Pb2SnS2Te (P3m1)
functional: TASK
electron effective mass m*: 0.18 m0